First-principles data

Calculations on BeHgTe2 (#122) (temperature: 300, bands: hse06, doping: 18) with Boltzmann transport at a constant relaxation time (r²SCAN's bands fitted to HSE06's, with spin-orbit coupling) yield a constant-τ Seebeck coefficient α (p-type, carrier concentration 10¹⁸/cm³, 300 K) of 444 μV K⁻¹, a conductivity effective mass m_c* at a hole concentration of 10¹⁸ cm⁻³ and 300 K of 0.45 m₀, a N_v*K* (p = 10¹⁸ cm⁻³, T = 300 K) of 1.8, a p-type power factor maximised over carrier concentration at 300 K for a 10 fs scattering time of 5.6 μW/(cm K²), a maximum p-type power factor along the best axis at 300 K (τ = 10 fs) of 5.6 μW/(cm K²) and a thermoelectric power factor (PF) anisotropy ratio, best/worst axis, with hole doping optimised for the best axis (T = 300 K) of 1.0.